First-principles data

crystal, space group, system, theory, remark, calculated Eg [eV]
Li2HgTe2, "I4/mmm, no. 139", -, HSEsol, -, 0.8
MgGaBi, F-43m, -, HSEsol, -, 0.3
rhombohedral double perovskite Ba2BiSbO6, -, in the unit cell of Sr2BiSbO6, PBEsol+U+D3(BJ), -, 2.0
Fe4Pd5, "I4/mmm, no. 139", -, HISS, doubtful: it relaxed to a cell whose proportions differ from the given one's by over 8%, 0.0